Calculated properties

At the HSE06 on r2SCAN geometries level, an O atom (bonded to 3 In; 2.82 Å from the defect) at interstitial H (charge -1; as H on metal; nearest metals In at 1.8 Å, In at 1.9 Å, In at 3.1 Å, In at 3.3 Å and Ga at 3.4 Å) in a-In–Ga–Zn–O with cation ratio In:Ga:Zn = 3:1:1 (remark: such values missed their lab check; a learned potential made the glass; usually not the lowest form at this charge) shows a ¹⁷O NMR quadrupolar coupling parameter C_Q of 5.11 MHz.